First-principles data

Formula & Symmetry & System & Theory & Remark & Result \\
\hline
zirconium diboride & P$\bar{3}$m1, #164 & substitutional sodium impurity at the zirconium site (Na$_{\mathrm{Zr}}$), 1 in 18 & r²SCAN & - & density of states within about 0.4 eV of the Fermi level 0.108 states/eV per atom \\
TaAg2 & P6/mmm & - & r²SCAN & - & density of states within about 0.4 eV of the Fermi level 0.327 states/eV per atom \\
FeCo$_{4}$Al$_{5}$ & P4/mmm, #123 & neutral cobalt vacancy (V$_{\mathrm{Co}}$) (site 1 of 2), 40-atom cell & r²SCAN & doubtful & density of states within about 0.4 eV of the Fermi level 0.377 states/eV per atom; spin polarisation near the Fermi level -14.69 %; net spin moment of the cell 5.641 μB; largest spin moment on one atom 2.275 μB \\
NbPtCu$_{3}$Ni & R3m, #160 & - & GGA-PBEsol & doubtful: the average over energy may be far from the value at the Fermi level itself, and can even change the other way & density of states within about 0.4 eV of the Fermi level 0.519 states/eV per atom \\
NbWSe$_{3}$Te & P3m1, #156 & - & HISS & - & density of states within about 0.4 eV of the Fermi level 0.377 states/eV per atom \\
TiAl$_{2}$ & I4$_{1}$/amd, #141 & substitutional cobalt impurity at the aluminum site (Co$_{\mathrm{Al}}$) (next to 8 Al and 4 Ti), 1 in 16 & r²SCAN & - & density of states within about 0.4 eV of the Fermi level 0.495 states/eV per atom \\
CoPtNi2Al4 & I4/mmm & - & vdW-DF-C09 & - & density of states within about 0.4 eV of the Fermi level 0.533 states/eV per atom; spin polarisation near the Fermi level -6.33 %; largest spin moment on one atom 0.381 μB \\
VNi$_{7}$ & Amm2, #38 & - & N12 & - & density of states within about 0.4 eV of the Fermi level 1.578 states/eV per atom \\
Zr$_{3}$Ta$_{2}$WC$_{6}$ & P1, #1 & substitutional silicon impurity at the carbon site (Si$_{\mathrm{C}}$) (next to 2 Ta, 1 W and 3 Zr), 1 in 18 & HSE & - & density of states within about 0.4 eV of the Fermi level 0.226 states/eV per atom \\
Ta$_{4}$Nb & I4/m, #87 & neutral tantalum vacancy (V$_{\mathrm{Ta}}$), 25-atom cell & GGA-PBEsol & - & density of states within about 0.4 eV of the Fermi level 1.304 states/eV per atom \\
Y$_{4}$C$_{5}$ & Pbam, #55 & substitutional silicon impurity at the carbon site (Si$_{\mathrm{C}}$) (site 3 of 3), 1 in 20 & GGA-PBEsol & - & density of states within about 0.4 eV of the Fermi level 0.325 states/eV per atom \\
Mn$_{2}$NiPd & P4/mmm, #123 & - & LDA & - & density of states within about 0.4 eV of the Fermi level 0.821 states/eV per atom; spin polarisation near the Fermi level -27.98 %; largest spin moment on one atom 3.442 μB; magnetocrystalline anisotropy (positive for an easy axis) -0.006 meV/atom; magnetocrystalline anisotropy per volume (positive for an easy axis) -0.072 MJ/m³; orbital moment of the most magnetic element 0.025 μB \\
TiGa & P$\bar{1}$, #2 & neutral hydrogen in an interstitial position (H$_{\mathrm{i}}$), 32-atom cell & HISS & - & density of states within about 0.4 eV of the Fermi level 0.500 states/eV per atom \\
Ca$_{2}$Pt$_{4}$AgGa$_{3}$ & P$\bar{4}$m2, #115 & - & MS-B86bl & - & density of states within about 0.4 eV of the Fermi level 0.359 states/eV per atom \\
Zr$_{6}$AlC$_{4}$ & P2$_{1}$/m, #11 & neutral aluminum vacancy (V$_{\mathrm{Al}}$), 44-atom cell & r2SCAN+SOC & - & density of states within about 0.4 eV of the Fermi level 0.394 states/eV per atom \\
AgCuZn$_{2}$ & I$\bar{4}$m2, #119 & neutral copper on the zinc site (Cu$_{\mathrm{Zn}}$) (site 1 of 2), 36-atom cell & r²SCAN & - & density of states within about 0.4 eV of the Fermi level 0.234 states/eV per atom \\
Nb$_{2}$W$_{2}$Se$_{7}$Te & P1, #1 & substitutional arsenic impurity at the selenium site (As$_{\mathrm{Se}}$) (site 3 of 7), 1 in 14 & HSE06+D3(BJ) & doubtful: the cells may differ in a second way, such as a distortion that only some of them made, so their differences needn't come from the stated change & density of states within about 0.4 eV of the Fermi level 0.300 states/eV per atom \\
Mo2Si & I4/mcm & neutral Si vacancy, 24-atom cell & r²SCAN & - & density of states within about 0.4 eV of the Fermi level 0.704 states/eV per atom \\
Sr3Mg2 & P4/mbm & Zr substituting for Sr (4-fold site), 1 in 18 & r²SCAN & - & density of states within about 0.4 eV of the Fermi level 1.025 states/eV per atom \\
SrPd6Sb4 & P-6m2 & - & GAM & - & density of states within about 0.4 eV of the Fermi level 0.493 states/eV per atom \\
TaIr & Pmma & Mn substituting for Ir (site 1 of 2), 1 in 12 & r2SCAN-L & - & density of states within about 0.4 eV of the Fermi level 0.816 states/eV per atom \\
BaZn3P3 & Pm-3n & neutral P-on-Zn antisite, 28-atom cell & vdW-DF & - & density of states within about 0.4 eV of the Fermi level 0.125 states/eV per atom \\
Ti8TaWCo6 & I4/mmm & - & GGA-PBEsol & - & density of states within about 0.4 eV of the Fermi level 1.095 states/eV per atom; highest zone-centre vibration of the computed cell 327.3 cm⁻¹; energy of mixing from Ti4WCo3 and Ti4TaCo3 in the P4/mmm structure 8.684 meV/atom \\
Sr$_{2}$Mg$_{2}$SiGe & P4mm, #99 & neutral magnesium on the germanium site (Mg$_{\mathrm{Ge}}$), 24-atom cell & HSE & - & density of states within about 0.4 eV of the Fermi level 0.202 states/eV per atom \\
TiPtCu$_{4}$ & F$\bar{4}$3m, #216 & substitutional palladium impurity at the platinum site (Pd$_{\mathrm{Pt}}$), 12.5% Pd & MS-B86bl & - & density of states within about 0.4 eV of the Fermi level 0.499 states/eV per atom \\
V5Al & C2/m & - & mBEEF & - & density of states within about 0.4 eV of the Fermi level 1.035 states/eV per atom \\
Zr3Ni & Cmcm & Zn substituting for Ni, 1 in 6 & r²SCAN & - & density of states within about 0.4 eV of the Fermi level 1.064 states/eV per atom \\
Ba6AgN & R-3 & - & r2SCAN+SOC & - & density of states within about 0.4 eV of the Fermi level 1.062 states/eV per atom \\
Ta$_{3}$V$_{2}$N$_{5}$ & P$\bar{6}$m2, #187 & substitutional carbon impurity at the nitrogen site (C$_{\mathrm{N}}$) (site 1 of 3), 1 in 20 & SG4 & - & density of states within about 0.4 eV of the Fermi level 0.255 states/eV per atom \\
MgLaPtGe2 & I-4m2 & Au substituting for Pt, 1 in 5 & SCAN+rVV10 & - & density of states within about 0.4 eV of the Fermi level 0.229 states/eV per atom \\
MgWRh$_{2}$ & P4/mmm, #123 & substitutional zirconium impurity at the tungsten site (Zr$_{\mathrm{W}}$), 1 in 8 & HSE & - & density of states within about 0.4 eV of the Fermi level 0.409 states/eV per atom \\
La$_{2}$IrSn$_{8}$ & Cmmm, #65 & - & r²SCAN & - & density of states within about 0.4 eV of the Fermi level 0.396 states/eV per atom \\